regular Ga-O bonding site near the all-amorphous interface of HfO2 on InGa3Zn2O8, 2.2 Å into the amorphous InGa3Zn2O8 from interface 1, total charge 0, reaction: Ga-O + H2O → Ga-OH + H-O | HISS + transition-state theory with a kT/h prefactor (remark: one path at one site in one model; an end point may not be fully relaxed; may include a change elsewhere in the stack; not checked against measurements) | log10(kf/s⁻¹) with zero-point energy correction at 125 °C 6.0 | log10(kf/s⁻¹) with zero-point energy correction at 400 °C 9.1 | decadic logarithm of the ZPVE-corrected rate constant of the reverse reaction in s⁻¹ at 125 °C 7.6 | decadic logarithm of the ZPVE-corrected rate constant of the reverse reaction in s⁻¹ at 400 °C 10.0